{"formula": "1T-PtSe2", "sg": "P-3m1, no. 164", "case": "ruthenium on the platinum site, substitution level 1/9", "xc": "rVV10", "energy of substitution [eV]": 0.5}